Computed values

We ran DFT (PBEsol) on Al solute at the Σ19 (116)/[1-10] symmetrical tilt grain boundary of bcc Mo (one impurity atom per 0.61 nm²) (remark: only its sign in r2SCAN was checked against measurements) and found that its Rice-Wang change in the work of separation per solute atom (negative if embrittling) (solute left where the cleavage finds it) is -0.55 eV.
When interstitial F at the coincidence interface of Al3Sc(111) with Ta-terminated WC-type TaN(0001) (one solute atom per 0.87 nm², matched at 1:4 surface cells, rotated by 0°, TaN strained by -1.6% and -1.6%) is calculated with RPBE (remark: the same calculation in r2SCAN missed its lab check; an idealized interface, with no sites tried inside the TaN; the conductor would break within itself first), the Rice-Wang change in the work of separation per solute atom (negative if embrittling) (solute on the TaN fracture surface) is -2.55 eV.
When interfacial C in the Ir(111)/Ti-TiN(111) coincidence interface (Ti-terminated TiN) (1.02 nm² of interface per solute atom, surface cell ratio 16:13, relative rotation 13.9°, residual TiN strain 0.8% / 0.8%) is calculated with RPBE (remark: the same calculation in r2SCAN missed its lab check; an idealized interface, with no sites tried inside the TiN; the conductor would break within itself first), the Rice-Wang change in the work of separation per solute atom (negative if embrittling) (solute on the Ir fracture surface) is -0.19 eV.
We ran RPBE on Cu (fcc) sigma-9 (221)[1-10] symmetric tilt boundary containing Zr (one impurity atom per 0.77 nm²) (remark: only its sign in r2SCAN was checked against measurements) and found that its Rice-Wang change in the work of separation per solute atom (negative if embrittling) (solute left where the cleavage finds it) is 0.67 eV.
When Ag segregated at the Σ7 (21-30)[0001] symmetric tilt grain boundary in hcp Ru (one impurity atom per 0.61 nm²) is calculated with r2SCAN meta-GGA (remark: only its sign was checked against measurements; the host has moments that may be an artifact), the Rice-Wang change in the work of separation per solute atom (negative if embrittling) (solute left where the cleavage finds it) is -0.47 eV and the change in the work of separation per area (solute left where the cleavage finds it) is -0.12 J/m².
When S substituting for Mo at the coincidence interface of tetragonal MoSi2(110) with Ta-terminated WC-type TaN(0001) (one solute atom per 0.71 nm², matched at 4:9 surface cells, rotated by 0.1°, TaN strained by 2.8% and 2.5%) is calculated with DFT (PBEsol) (remark: the same calculation in r2SCAN missed its lab check; an idealized interface, with no sites tried inside the TaN; the conductor would break within itself first), the Rice-Wang change in the work of separation per solute atom (negative if embrittling) (solute on the MoSi2 fracture surface) is -2.75 eV.
When Ag at the Cu(111)‖3C-SiC(111) coincidence interface, SiC being Si-terminated (0.72 nm² of interface per solute atom, surface cell ratio 13:9, relative rotation 13.9°, residual SiC strain -1.4% / -1.4%) is calculated with RPBE (remark: the same calculation in r2SCAN missed its lab check; an idealized interface, with no sites tried inside the SiC; the conductor would break within itself first), the Rice-Wang change in the work of separation per solute atom (negative if embrittling) (solute on the Cu fracture surface) is -0.38 eV.
When B at the Σ7 (321)[-111] symmetric tilt grain boundary in bcc W (one impurity atom per 0.94 nm²) is calculated with RPBE (remark: only its sign in r2SCAN was checked against measurements), the Rice-Wang change in the work of separation per solute atom (negative if embrittling) (solute at its most stable site on either fracture surface) is 0.77 eV.
When Ni substituting for Al at the (101)[010] symmetric tilt grain boundary in θ-CuAl2 (one solute atom per 0.92 nm²) is calculated with r2SCAN meta-GGA (remark: not checked against measurements; a lower structure of the clean boundary exists), the Rice-Wang change in the work of separation per solute atom (negative if embrittling) (solute at its most stable site on either fracture surface) is 0.70 eV, the change in the work of separation per area (solute at its most stable site on either fracture surface) is 0.12 J/m² and the free-surface segregation energy from a substitutional site in bulk CuAl2 (negative if bound) (solute at its most stable site on either fracture surface) is -0.15 eV.
We ran RPBE on B substituting for Si at the (114)[1-10] symmetric tilt grain boundary in C11b WSi2 (one solute atom per 0.82 nm²) (remark: not checked against measurements) and found that its Rice-Wang change in the work of separation per solute atom (negative if embrittling) (solute at its most stable site on either fracture surface) is 0.22 eV.
When interstitial O at the coincidence interface of C54 TiSi2(001) with Si-terminated 3C-SiC(111) (1 solute per 0.59 nm², 3:7 surface-cell coincidence, twist 10.7°, SiC strain 1.6% and 1%, axes set so that a < b < c) is calculated with r2SCAN meta-GGA (remark: this method missed its lab check; an idealized interface, with no sites tried inside the SiC), the Rice-Wang change in the work of separation per solute atom (negative if embrittling) (solute on the TiSi2 fracture surface) is -0.93 eV and the change in the work of separation per area (solute on the TiSi2 fracture surface) is -0.25 J/m².
When Th impurity at the coincidence interface of (111)-oriented Ir and (0001)-oriented Ti (areal solute density 1/1.02 nm⁻², commensurate 16:13 surface cells, θ = 13.9°, ε(Ti) = 2.7%, 2.7%) is calculated with RPBE (remark: the same calculation in r2SCAN missed its lab check; an idealized interface, with no sites tried inside the Ti; the interface's composition is only metastable; a lower structure may exist; the conductor would break within itself first), the Rice-Wang change in the work of separation per solute atom (negative if embrittling) (solute on the Ir fracture surface) is -3.07 eV.
When Ti substituting for Al at the metastable form of the coincidence interface of RuAl(110) with O-terminated α-quartz SiO2(0001) (1.26 nm² of interface per solute atom, surface cell ratio 10:6, relative rotation 0°, residual SiO2 strain 1.1% / -1%) is calculated with r2SCAN meta-GGA (remark: this method missed its lab check; an idealized interface, with no sites tried inside the SiO2; the partner has distorted; the clean interface may be only metastable; may not be fully relaxed; the host has moments that may be an artifact; the interface was relaxed in a higher electronic state; the conductor would break within itself first; the fracture surfaces are metastable; the bare oxygen-rich face may have a lower form), the Rice-Wang change in the work of separation per solute atom (negative if embrittling) (solute on the RuAl fracture surface) is 0.06 eV and the change in the work of separation per area (solute on the RuAl fracture surface) is 0.01 J/m².
We ran r2SCAN meta-GGA on Ti on the Si site at the (011) twin boundary in MnP-type NiSi (one impurity atom per 0.66 nm²) (remark: not checked against measurements) and found that its Rice-Wang change in the work of separation per solute atom (negative if embrittling) (solute left where the cleavage finds it) is -0.04 eV, its change in the work of separation per area (solute left where the cleavage finds it) is -0.01 J/m² and its free-surface segregation energy from a substitutional site in bulk NiSi (negative if bound) (solute left where the cleavage finds it) is 0.01 eV.
We ran r2SCAN meta-GGA on interstitial B at the (011) twin boundary in C54 TiSi2 (one solute atom per 1.13 nm², Miller indices for the setting with short a, intermediate b and long c) (remark: not checked against measurements; the fracture surfaces are metastable) and found that its Rice-Wang change in the work of separation per solute atom (negative if embrittling) (solute at its most stable site on either fracture surface) is -0.88 eV, its change in the work of separation per area (solute at its most stable site on either fracture surface) is -0.12 J/m² and its free-surface segregation energy from an interstitial site in bulk TiSi2 (negative if bound) (solute at its most stable site on either fracture surface) is -0.97 eV.
We ran DFT (PBEsol) on Ir (fcc) sigma-9 (221)[1-10] symmetric tilt boundary containing Th (one impurity atom per 0.89 nm²) (remark: only its sign in r2SCAN was checked against measurements) and found that its Rice-Wang change in the work of separation per solute atom (negative if embrittling) (solute left where the cleavage finds it) is -1.95 eV.